MS1 predicts that Cu4Cd2SiGeS8 (Amm2, no. 38) has a mean electron effective mass of 0.18 electron masses.